1. gallium segregated at the Mo(001)∥TiN(001) coincidence interface, substituting on the most open Mo site, one solute atom per 0.79 nm², matched at 8:9 surface cells, rotated by 45°, TiN strained by -0.7% and -0.7%: r2SCAN meta-GGA (remark: not checked against measurements; an idealized interface, with no sites tried inside the TiN) segregation energy ΔE<sub>seg</sub> from a bulk Mo substitutional site (negative if bound) 0.71 eV
2. V segregated at the Σ9 (114)[1-10] symmetric tilt grain boundary in bcc Mo, substituting for Mo 1.9 Å from the boundary plane, one solute atom per 0.84 nm²: r2SCAN meta-GGA (remark: this method missed its lab check) segregation energy ΔE<sub>seg</sub> from a bulk Mo substitutional site (negative if bound) 0.18 eV
3. Zn at the Mo(110)/β-Si<sub>3</sub>N<sub>4</sub>(0001) coincidence interface, one solute atom per 1.05 nm², matched at 15:2 surface cells, rotated by 19.5°, Si3N4 strained by 3.6% and 1.5%: RPBE (remark: not checked against measurements; an idealized interface, with no sites tried inside the Si3N4) min E<sub>seg</sub> vs. substitutional solute in bulk Mo (E<sub>seg</sub> < 0: segregation favored) -0.65 eV
4. Ag at the Mo(110)/Ti(0001) coincidence interface, one solute atom per 1.05 nm², matched at 15:14 surface cells, rotated by 0.4°, Ti strained by 1.4% and -0.6%: r2SCAN meta-GGA (remark: not checked against measurements; an idealized interface, with no sites tried inside the Ti; the partner has distorted; a lower, rearranged form isn't counted) min E<sub>seg</sub> vs. substitutional solute in bulk Mo (E<sub>seg</sub> < 0: segregation favored) -0.72 eV
5. F at the coincidence interface of Mo(110) with two sheets of graphene, one solute atom per 1.12 nm², matched at 16:22 surface cells, rotated by 6.2°, graphene strained by -0.1% and -2.6%: r2SCAN+rVV10 (remark: not checked against measurements; an idealized interface, with no sites tried inside the graphene) min E<sub>seg</sub> vs. substitutional solute in bulk Mo (E<sub>seg</sub> < 0: segregation favored) -3.97 eV
6. Zn at the Mo(110)/Ru(0001) coincidence interface, one solute atom per 1.05 nm², matched at 15:16 surface cells, rotated by 24.7°, Ru strained by 3% and 0.9%: r2SCAN meta-GGA (remark: not checked against measurements; an idealized interface, with no sites tried inside the Ru) min E<sub>seg</sub> vs. substitutional solute in bulk Mo (E<sub>seg</sub> < 0: segregation favored) -0.49 eV